formula	space group	functional	net magnetization [Bohr magnetons per atom]
Re3Fe3Pd2	Amm2	DFT-PBE	0.52